DFT results

Formula & Space group & Case & Method & Remark & γ$_{surf}$ [J/m²] \\
\hline
FeAlGe & P4/nmm & (001) surface, 21.9 Å film & PET-OMat-S (machine-learned potential) & - & 1.18 \\
Mg3Y3Rh2Zn & P-62m & (10-10) surface, 12.8 Å film & SOGGA & doubtful: it includes the strain energy of another functional's geometry & 1.33 \\
Ba2NiGe & R3m & (11-20) surface, 4.3 Å film & WC & doubtful: it includes the strain energy of another functional's geometry & 0.74 \\
Y4CSn2 & I4/mmm & (100) surface, 9.5 Å film & DFT-HSE06 & doubtful: it includes the strain energy of another functional's geometry & 1.16 \\